Computed values

DFT-LDA gives HfZrTaN3 [C2/c] an E_form of -1.91 eV/atom.
DFT-LDA gives BaIrBr6 [R-3m] a B_0 of 48 GPa.
vdW-DF3-opt1 gives AuBiOTe [Cmme] a V/N of 21.6 A^3/atom.
HSE06+D3(BJ) predicts that TeAsBr [P3m1] has an E_form of -0.31 eV/atom.
rMS-RPBEl gives ordered Ba0.75Sr0.25S0.25Se0.75 [Pmmm] (remark: doubtful) an electron effective mass of 0.45 m0.
GGA-PBEsol predicts that Sr2GaO4 [I4/mmm] (remark: doubtful: the average over energy may be far from the value at the Fermi level itself, and can even change the other way) has a mean density of states in a window of roughly ±0.2 eV centred on E_F of 1.349 states/eV per atom.
DFT-LDA gives antiperovskite Ca3SnO [Pm-3m] ((110)-plane biaxial strain: +2.25%) a lowest zone-center optical phonon frequency (negative if imaginary) of 97.46 cm-1.
r2SCAN+rVV10 predicts that ScTlSnBr6 [P312] (-0.75% axial strain in the [1-100] direction) has a V/N of 34.8 A^3/atom.
r2SCAN+D3(BJ) predicts that Ti3S5Se [R3] has a lowest zone-center optical phonon frequency (negative if imaginary) of 99.07 cm-1.
rev-vdW-DF2 gives MoAu6Al [P4/mmm] (remark: not the ground state; doubtful: it includes the strain energy of another functional's geometry) an E_form of 0.13 eV/atom.
MS-PBEl predicts that Sc2SnAs [R-3m] has an E_form of -1.00 eV/atom.
HSE predicts that Cu4Zn3Al [I4/mmm] has a lowest zone-center optical phonon frequency (negative if imaginary) of 80.52 cm-1.